Computed values

PbHg2MgTe4 (#82) | DFT (LDA) | hole conductivity effective mass (directional harmonic mean): 0.707 m_e | G_VRH: 4.60 GPa | Young's modulus (Voigt–Reuss–Hill average): 13.34 GPa | second-order elastic constant C11: 54.20 GPa | second-order elastic constant C12: 41.65 GPa
Na2LiAu3C6 (#155) | DFT (PBEsol) (remark: doubtful) | hole conductivity effective mass (directional harmonic mean): 0.862 m_e
Zn3SSeTe (#8) | hybrid DFT (HSE06) (remark: doubtful) | hole conductivity effective mass (directional harmonic mean): 0.310 m_e
Ca2AlNbO6 (I4/m) | DFT (r2SCAN) (remark: doubtful) | hole conductivity effective mass (directional harmonic mean): 1.776 m_e
Cd4S3O (#8) | DFT (PBEsol) (remark: doubtful: the gap is so narrow that the bands may be inverted) | hole conductivity effective mass (directional harmonic mean): 0.153 m_e
CdZn4Se4Te (#44) | r2SCAN+rVV10 | hole conductivity effective mass (directional harmonic mean): 0.551 m_e
AcScSO6 (P312) | DFT (PBEsol) | hole conductivity effective mass (directional harmonic mean): 1.209 m_e | G_VRH: 56.97 GPa | Young's modulus (Voigt–Reuss–Hill average): 151.3 GPa | second-order elastic constant C11: 260.9 GPa | second-order elastic constant C12: 138.0 GPa
KMgSbCl6 (#149) | PBEsol+D3 | hole conductivity effective mass (directional harmonic mean): 3.242 m_e
SrLaKSSe2 (#63) | DFT (PBEsol) (remark: doubtful) | hole conductivity effective mass (directional harmonic mean): 1.818 m_e
AgBSeS (Cc) | hybrid DFT (HSE06) (remark: doubtful: it relaxed to a cell whose proportions differ from the given one's by over 8%) | hole conductivity effective mass (directional harmonic mean): 0.965 m_e
Mg2Zn3S4Se (#44) | rMS-RPBEl | hole conductivity effective mass (directional harmonic mean): 0.601 m_e
Al2PAs (#31) | DFT (r2SCAN) (remark: doubtful) | hole conductivity effective mass (directional harmonic mean): 0.458 m_e